At the HSE06 level, LiNbCrB6 (space group P6_3/mmc, No. 194) shows a calculated VBM–CBM gap of 0.0 eV.

According to r2SCAN, Ca3SiSe5 (space group P2_1, No. 4) has a magnetic moment per atom of 0.0 μB/atom.

At the r2SCAN level, Ca3NbO5 (space group Cmc2_1, No. 36) shows a volume per atom of 13 A^3/atom.

According to r2SCAN+U, SrMn3O4 (space group Pnma) has a max. atomic moment of 4.23 μB, a μ_0M_s of 0.00 T and a lowest energy among non-FM spin configurations, referenced to FM of -64 meV per magnetic atom.

At the r2SCAN level, Mn3CAs (space group P-4m2) shows a calculated VBM–CBM gap of 0.0 eV.

At the r2SCAN level, Be4Ni3Al5O16 (1-12) (space group P-1, No. 2) shows a γ_surf of 1.6 J m⁻².

According to r2SCAN, MnOs3 (space group P6_3/mmc, No. 194) has a ΔEf of 0.0 eV/atom.

According to r2SCAN, TlFeO2 (space group P2_1, No. 4) has a rigidity modulus of 16 GPa and a tensile modulus of 39 GPa.